Simulation summary

Compound	Case	Method	Remark	Result	experiment
rhombohedral Bi₂Se₃(0001) on a trigonal HfSe₂(0001) substrate	-	r²SCAN+rVV10	-	interface separation energy 0.23 J/m²; minimum distance across the interface d_min 3.51 Å; interface dipole Δ 0.01 eV	-
rhombohedral CaPdF₆(011̄2) on a tetragonal CuBSe₂(101) substrate	-	r²SCAN+rVV10 with HSE06 band edges	-	barrier height for holes going from CaPdF₆ to CuBSe₂ -3.26 eV; barrier height for electrons going from CuBSe₂ to CaPdF₆ -1.17 eV	-
hexagonal MoC(112̄0) on a monoclinic HfZrO₄(102̄) [ferroelectric hafnia (210)] substrate	-	r²SCAN+rVV10	-	minimum distance across the interface d_min 1.99 Å; interface dipole Δ 0.56 eV	-
a-Hf₀.₆Nb₀.₄O₁.₆N₀.₄/GaN interface	-	DFT (r2SCAN)	a learned potential made the glass	ρ (insulator) 7.045 g/cm3; optical permittivity of the dielectric 4.961	-
tetragonal AlGaAs₂(112) [zincblende (110)] on a columbite-type CaNb₂O₆(100) substrate	-	r²SCAN+rVV10 with HSE06 band edges	-	barrier height for holes going from AlGaAs₂ to CaNb₂O₆ 1.78 eV; barrier height for electrons going from CaNb₂O₆ to AlGaAs₂ -1.75 eV	-
Co(0001) on a TiO₂(101) (anatase type) substrate	-	r²SCAN+rVV10 with HSE06 band edges	-	Schottky barrier to the conduction band 0.19 eV	-
orthorhombic YSi(010) on a body-centered cubic Mo(111) substrate	-	r²SCAN+rVV10	-	interface separation energy 3.26 J/m²; minimum distance across the interface d_min 2.55 Å; contact potential difference Φ(YSi) − Φ(Mo) -1.52 eV	-
F-43m SiC(111)B on P63mc AlN(0001)A	-	r²SCAN+rVV10 with HSE06 band edges	this method missed its lab check	barrier height for holes going from SiC to AlN 1.07 eV; barrier height for electrons going from AlN to SiC -2.35 eV	the interface of AlN with SiC: valence band offset 1.4 eV (in size, (0001) face); the interface of SiC with AlN: conduction band offset 1.7 eV (AlN's edge is the higher, SiC is the 4H polytype)
Mn₅Si₃ on a Si(111) substrate	-	r²SCAN with HSE06 band edges	this method failed its lab check	Schottky barrier to the conduction band 0.61 eV; Schottky barrier to the valence band 0.51 eV	-
film of α-Tl(101̄1) on monoclinic HfO₂(111̄)	-	r²SCAN+rVV10 with HSE06 band edges	this method failed a lab check: a barrier's change between two metals on one substrate	Schottky barrier to the conduction band 1.58 eV; Schottky barrier to the valence band 4.08 eV	-
NbAl3 on AlN(10-10)	-	DFT (r2SCAN)	-	specific interface energy γi 2.22 J/m²	-
Fd-3m PrMg2(110) on Cmc21 K2Se3(100)	-	r²SCAN+rVV10	-	minimum distance across the interface d_min 2.43 Å; interface dipole Δ -1.59 eV	-
Si₀.₇₅Ge₀.₂₅/Si(110) heterostructure with an interfacial Ge or Si atom replaced by B	1.19×10¹⁴ per cm²	DFT (r2SCAN)	the alloy is an ordered stand-in	energy on the substitutional site in the interior of Si relative to the main interface site 0.12 eV; energy on the substitutional site in the fifth atomic layer of Si relative to the main interface site 0.11 eV; relative energy (Si site in the 3rd Si atomic layer vs. main interface site) 0.09 eV; site energy w.r.t. the main interface site (substitutional, 1st Si atomic layer) 0.03 eV; relative energy E_rel at the silicon site in the 1st atomic plane of Si₀.₇₅Ge₀.₂₅ (main interface site taken as zero) 0.00 eV; E(Si site, 2nd Si₀.₇₅Ge₀.₂₅ atomic layer) − E(main interface site) 0.01 eV	-
film of cubic LuPd(111) on hexagonal K₃As(0001)	-	r²SCAN+rVV10 with HSE06 band edges	this method failed a lab check: a barrier's change between two metals on one substrate	Schottky barrier to the conduction band -0.71 eV; Schottky barrier to the valence band 1.44 eV	-
B2 TlCl(110) on a trigonal SrMg₂As₂(0001) substrate	-	r²SCAN+rVV10 with HSE06 band edges	-	barrier height for holes going from TlCl to SrMg₂As₂ -1.98 eV; barrier height for electrons going from SrMg₂As₂ to TlCl -1.58 eV	-
Pm-3m CuAu3(100) on P41212 TeO2(100)	-	r²SCAN+rVV10 with HSE06 band edges	this method failed a lab check: a barrier's change between two metals on one substrate	Schottky barrier to the conduction band 1.84 eV; Schottky barrier to the valence band 2.28 eV	-
tetragonal Ca₄As₂O(001) on a tetragonal SrS₂(001) substrate	-	r²SCAN+rVV10	-	interface separation energy 1.10 J/m²; minimum distance across the interface d_min 2.38 Å; interface dipole Δ -1.78 eV	-
Cmcm Zr3AlN(001) on Cmc21 Ge2ON2(100)	-	r²SCAN+rVV10	this method failed a lab check: work of separation	interface separation energy 3.97 J/m²	-
crystalline Mo₃Pb on an a-HfSiO₄ substrate, with 7 interfacial O atoms per nm²	-	r²SCAN with HSE06 band edges	a learned potential made the glass; doubtful	Schottky barrier to the valence band 3.982 eV	-
crystalline Nb₃TiN₄ on an a-Al₂O₃ substrate, with 7 interfacial O atoms per nm²	-	DFT (r2SCAN)	a learned potential made the glass; this method failed its lab check	effective gate work function φm,eff 5.984 eV	-
Zn in place of Ge or Si at the interface of Ge on Si(001)	1.69×10¹⁴ per cm²	DFT (r2SCAN)	-	dopant energy on the Ge lattice site in the second Ge atomic layer from the interface, relative to the primary interface site 0.00 eV; energy on the substitutional site in the interior of Ge relative to the main interface site -0.12 eV	-
a-SiO₂/InP(100) interface	-	r²SCAN with HSE06 band edges	a learned potential made the glass; not checked against measurements	VBO (barrier for holes from InP into SiO₂) 2.28 eV; barrier from the valence band of InP to the conduction band of SiO₂ 4.28 eV	-
CsCl-type HoMg(111) on a cubic Cs₂GeF₆(111) substrate	-	r²SCAN+rVV10	this method failed a lab check: work of separation	interface separation energy 0.29 J/m²	-
crystalline Ru₃Ti on an a-Al₂O₃ substrate, with 7 interfacial O atoms per nm²	-	r²SCAN with HSE06 band edges	a learned potential made the glass; doubtful	Schottky barrier to the valence band 3.39 eV	-